Calculated properties

| Crystal | Case | Method | Remark | Total energy relative to the AbA BcB configuration [meV per unit cell] | Interlayer separation measured between the facing planes of atoms [Å] |
|---|---|---|---|---|---|
| a bilayer of MoSSe (S-Mo-Se from the bottom) on MoSSe (Se-Mo-S from the bottom) midway between AbA BcB and AbA CaC stacking | at +2% biaxial strain, sites lettered from the bottom, anions in capitals | r2SCAN+rVV10 | not checked against measurements | 17.08 | 3.147 |